First-principles data

Compound	System	Functional	Remark	vdW gap d_vdW between layers 1 and 2 from the bottom (atomic plane to atomic plane) [angstrom]	vdW gap d_vdW between layers 2 and 3 from the bottom (atomic plane to atomic plane) [angstrom]	vdW gap d_vdW between layers 3 and 4 from the bottom (atomic plane to atomic plane) [angstrom]	vdW gap d_vdW between layers 4 and 5 from the bottom (atomic plane to atomic plane) [angstrom]
5-layer stack of BN in Ab Bc Cb Bc Cb stacking	stacking sequence read from the bottom up, capital letters denote anions	optB86b-vdW	not checked against measurements	3.259	3.263	3.259	3.270